WC predicts that tetragonal Ba2Ca3Bi2O2 [P-4m2] (remark: doubtful: the cell and its end members may not have kept one structure) has a mixing energy relative to Ba5Bi2O2 and Ca5Bi2O2 in the P4/mmm structure of 54.60 meV atom⁻¹.

MS1 predicts that tetragonal Ba4CaBi2O2 [P4/mmm] has a mixing energy relative to Ba5Bi2O2 and Ca5Bi2O2 in the P4/mmm structure of -12.84 meV atom⁻¹.